Computed values

Q: What does PBEsol on r2SCAN+rVV10 geometries give for a freestanding Hf$_{0.5}$Zr$_{0.5}$O$_{2}$ membrane with (111) faces and 4 cation layers, derived from the polar oIII polymorph (Pca2_1) (polar c axis, layer-by-layer Hf/Zr ordering, OH⁻ and H⁺ adsorbed on the positive and negative faces respectively, each at 1 per 45 Å²) (remark: not checked against measurements)?
A: The surface energy γ (mean of both faces, relative to the crystal and free H2O at 0 K) is 0.96 J m-2, the energy measured from the monoclinic (P21/c) bulk and a reservoir of free H$_{2}$O at 0 K is 396.8 meV per cation, the energy of the uncleaved crystal above the bulk monoclinic phase (space group P21/c) is 55.2 meV per cation and the reaction energy relative to the bare film per pair of charges added to the surfaces, with uptake of H$_{2}$O (negative if favorable) is -2.023 eV.

Task: estimate the r2SCAN on r2SCAN+rVV10 geometries result for an antipolar o-ZrO$_{2}$ (010) film (Pbca, freestanding, 6 cation layers thick) (Miller indices referred to a 10.1 × 5.3 × 5.1 Å cell, under -1.5% biaxial strain, clean surfaces) (remark: not checked against measurements).
Answer: surface energy γ (mean of both faces, relative to the equally strained crystal) 1.80 J m-2, total energy minus that of the strain-free bulk P21/c structure 529.0 meV per cation, E$_{bulk}$(parent crystal, same strain) − E$_{bulk}$(monoclinic P21/c, unstrained) 64.5 meV per cation and absolute difference in E$_{vac}$ between the top and bottom surfaces 0.00 eV

Q: What does PBEsol on r2SCAN+rVV10 geometries give for an M-phase (P21/c) HfO$_{2}$ (011) film with 16 layers of metal ions and vacuum on both sides (bare surfaces) (remark: not checked against measurements)?
A: The surface energy γ (mean of both faces) is 1.63 J m-2, the energy measured from that of the bulk P21/c monoclinic structure is 237.6 meV per cation and the absolute difference in E$_{vac}$ between the top and bottom surfaces is 0.01 eV.

Q: What does HSE06 on r2SCAN+rVV10 geometries give for an isolated TiO$_{2}$(112) slab of 6 cation layers cleaved from bulk anatase (I41/amd) (HF adsorbed on both faces, 1 per 29 Å² on each) (remark: not checked against measurements)?
A: The surface energy γ (mean of both faces, relative to the crystal and free HF at 0 K) is 0.08 J m-2 and the average adsorption energy E$_{ads}$ per HF molecule, referenced to the clean slab (negative if favourable) is -1.445 eV.